DFT results

r2SCAN meta-GGA predicts that Ba2IrAu (No. 160) (biaxial ε∥ = -2.4%, (0001) plane) has a mean Fermi velocity ⟨vF⟩ of 2.489 10⁵ m/s and a mean in-plane stress (negative in compression) of -2.562 GPa. HSEsol predicts that TiMo (No. 12) has a calculated band gap Eg of 0.0 eV. HSE06 hybrid DFT predicts that Hf12Te3S (No. 1) has a density of states within about 0.4 eV of the Fermi energy of 0.477 states/eV per atom. PBEsol+D3(BJ) gives In2AlP2As (No. 139) a V/N of 19 Å^3/atom.